wurtzite ZnO (0001) slab model (space group P63mc, 7 cation layers, no substrate), 2×2 cell, with 2 × (OH⁻ added on the positive face and H⁺ added on the negative face), doped with 1 In for Zn and 1 N for O per 36 Å² cell, dopants in the outermost cation layer at the polarization's positive face by r2SCAN on r2SCAN+rVV10 geometries (remark: not checked against measurements) -> solution energy (taking up bixbyite In2O3 and NH3 and giving off wurtzite ZnO and H2O) 1.251 eV per In